We ran DFT-PBE on ordered Hf0.5Zr0.5S2 in Imma and found that its volume is 23.6 Å³/atom.